First-principles data

Calculations on YNi(SO4)(OH)3 [Pnma] with r²SCAN+U yield a mean atoms-in-molecules (AIM) basin volume for Y of 12.4 Å³, a mean atoms-in-molecules (AIM) basin volume for Ni of 8.8 Å³, a mean atoms-in-molecules (AIM) basin volume for H of 1.9 Å³, a mean atoms-in-molecules (AIM) basin volume for S of 3.5 Å³ and a mean atoms-in-molecules (AIM) basin volume for O of 14.2 Å³.
Calculations on MoS₂Se₄Te₂W₃ [P3m1, no. 156] with r²SCAN+rVV10 yield a mean atoms-in-molecules (AIM) basin volume for W of 14.5 Å³, a mean atoms-in-molecules (AIM) basin volume for Mo of 13.9 Å³, a mean atoms-in-molecules (AIM) basin volume for Te of 27.2 Å³, a mean atoms-in-molecules (AIM) basin volume for Se of 24.2 Å³ and a mean atoms-in-molecules (AIM) basin volume for S of 22.4 Å³.
With r²SCAN+rVV10, we obtain for ordered PbI₁.₅Br₀.₅ [P6₃mc, no. 186] a mean atoms-in-molecules (AIM) basin volume for Pb of 26.4 Å³, a mean atoms-in-molecules (AIM) basin volume for I of 49.2 Å³ and a mean atoms-in-molecules (AIM) basin volume for Br of 39.9 Å³.
With r²SCAN+rVV10, we obtain for ClTe₂TlU [P2₁/m, no. 11] a mean atoms-in-molecules (AIM) basin volume for Tl of 32.7 Å³, a mean atoms-in-molecules (AIM) basin volume for U of 22.3 Å³, a mean atoms-in-molecules (AIM) basin volume for Te of 43.5 Å³ and a mean atoms-in-molecules (AIM) basin volume for Cl of 34.5 Å³.